[r²SCAN] YPo (space group Fm-3m), neutral Y vacancy, 32-atom cell, Y-rich: formation enthalpy = -0.60 eV
[MS-PBEl] Sc₃Y₅Sb₈ (space group R3̄m), neutral Y-site vacancy (V_Y) (site 2 of 3), 32-atom cell, from the pure elements (remark: doubtful: it includes the strain energy of another functional's geometry): formation enthalpy = 4.77 eV
[r²SCAN] Ir2Ga (space group P2/m), neutral Ga vacancy, 24-atom cell, Ga-rich: formation enthalpy = 2.49 eV
[LDA] Cd2HgS3 (space group P3m1), neutral Cd vacancy (site 2 of 2), 24-atom cell, from the pure elements (remark: doubtful: it includes the strain energy of another functional's geometry): formation enthalpy = 4.01 eV
[r²SCAN+D3(BJ)] MoNb₂Ta₂Se₁₀ (space group R3m), neutral Ta-site vacancy (V_Ta) (site 2 of 2), 45-atom cell, from the pure elements: formation enthalpy = 4.61 eV
[r²SCAN] TiTa3O6 (space group R-3), neutral H interstitial, 40-atom cell, from the pure elements: formation enthalpy = -0.10 eV
[r²SCAN+rVV10] Al₄Co₅Mn (space group P4/mmm), neutral Al-site vacancy (V_Al) (site 2 of 2), 40-atom cell, from the pure elements (remark: doubtful: it includes the strain energy of another functional's geometry): formation enthalpy = 4.21 eV
[LDA] ZrAg₂Sr₂S₅ (space group C2/m), neutral Ag-site vacancy (V_Ag), 30-atom cell, from the pure elements (remark: doubtful: it includes the strain energy of another functional's geometry): formation enthalpy = 0.88 eV
[rev-vdW-DF2] cadmium sulfide (CdS) (space group P1), neutral Cd-site vacancy (V_Cd) (site 6 of 6), 36-atom cell, Cd-rich (remark: doubtful: it includes the strain energy of another functional's geometry): formation enthalpy = 3.74 eV
[r²SCAN+SOC] Pd₂Ca₃As₄ (space group C2/m), neutral Ca on the Pd site (Ca_Pd), 36-atom cell, from the pure elements (remark: doubtful: it includes the strain energy of another functional's geometry): formation enthalpy = 0.59 eV
[PET-OMat-S (machine-learned potential)] Pb₅Mg₂S₇ (space group C2/m), neutral S-site vacancy (V_S) (site 3 of 4), 42-atom cell, from the pure elements: formation enthalpy = 1.97 eV
[r²SCAN] Fe3RhSb8 (space group P2/m), neutral Fe vacancy (site 1 of 2), 24-atom cell, from the pure elements (remark: doubtful: it includes the strain energy of another functional's geometry): formation enthalpy = 0.83 eV
[HSE] Cu₂MnO₅ (space group C2/m), neutral Cu on the Mn site (Cu_Mn), 32-atom cell, from the pure elements (remark: doubtful: it includes the strain energy of another functional's geometry): formation enthalpy = 5.59 eV
[r²SCAN+SOC] In₅AuLa (space group P4/mmm), neutral La on the In site (La_In) (12-fold site), 28-atom cell, from the pure elements (remark: doubtful: it includes the strain energy of another functional's geometry): formation enthalpy = -0.04 eV
[GGA-PBEsol] Pd₉ZrLa₂ (space group P4/mmm), neutral La interstitial (Laᵢ), 24-atom cell, from the pure elements (remark: doubtful: two programs disagree under PBEsol): formation enthalpy = 5.17 eV
[GGA-PBEsol] In₆P₂As₃Sb (space group C2), neutral As-site vacancy (V_As) (site 2 of 3), 36-atom cell, from the pure elements: formation enthalpy = 2.31 eV
[GGA-PBEsol] PdLaMgSi₂ (space group I4̄m2), neutral H interstitial (Hᵢ), 25-atom cell, from the pure elements (remark: doubtful: a label or description may not fit the structure that was computed): formation enthalpy = 0.19 eV
[r²SCAN+SOC] Nb₄TaC₅ (space group R3̄m), neutral C-site vacancy (V_C) (site 2 of 3), 40-atom cell, from the pure elements (remark: doubtful: it includes the strain energy of another functional's geometry): formation enthalpy = 0.45 eV
[GGA-PBEsol] FeCaTeO₆ (space group P312), neutral O interstitial (Oᵢ), 27-atom cell, from the pure elements: formation enthalpy = 3.00 eV
[MACE-MPA-0 (machine-learned potential)] Hf₆CN₅ (space group P2/m), neutral N-site vacancy (V_N) (site 1 of 3), 24-atom cell, from the pure elements: formation enthalpy = 3.53 eV
[TM] Mg3Cd5Te8 (space group Pm), neutral Mg vacancy (site 2 of 3), 32-atom cell, from the pure elements (remark: doubtful: it includes the strain energy of another functional's geometry): formation enthalpy = 3.59 eV
[LDA] MoTiW₂Te₈ (space group P1), neutral W-site vacancy (V_W), 24-atom cell, from the pure elements (remark: doubtful: it includes the strain energy of another functional's geometry): formation enthalpy = 2.29 eV
[PET-MAD-S 1.6 (machine-learned potential)] SnSi5CGe5 (space group Pmm2), neutral Sn vacancy, 48-atom cell, from the pure elements: formation enthalpy = 0.27 eV
[SevenNet-l3i5 (machine-learned potential)] PtPdRb₂O₄ (space group Pm), neutral Pt-site vacancy (V_Pt), 32-atom cell, from the pure elements: formation enthalpy = 2.57 eV